Computed values

transition-state theory on RPBE//r²SCAN+rVV10 predicts that the reaction SiH2I2(g) → SiH2I* + I* (dissociative adsorption) at two neighbouring rebonded atoms at a step's foot (bare Si and bare Si) on otherwise H-passivated Si(001)-2×1 surface with rebonded SB steps (4.73 nm² cell) (remark: r2SCAN+rVV10 missed its lab check on barriers) has a log10 r (r in s⁻¹ per free site), from the gas phase at 1 Torr and 400 °C of -1.2, a log10 r (r in s⁻¹ per free site), from the gas phase at 1 Torr and 600 °C of -0.7, a log10 r (r in s⁻¹ per free site), from the gas phase at 1 Torr and 800 °C of -0.4 and a log10 r (r in s⁻¹ per free site), from the gas phase at 1 Torr and 1000 °C of -0.1.